formula & theory & remark & shortest distance to an O atom at the transition state of the lowest-barrier hop [Å] & height above the topmost atom of the clean surface at the saddle point of the lowest-barrier hop [Å] & Bader charge at the saddle point of the lowest-barrier hop [e] & adatom local spin magnetic moment, magnitude, by Hirshfeld analysis at the saddle of the minimum-barrier hop [Bohr magnetons] \\
\hline
isolated Cu adatom on O-terminated TiN(111) (a full O monolayer in place of the next N layer) & r2SCAN+rVV10 & an idealized termination & 1.99 & 1.31 & 0.80 & 0.00 \\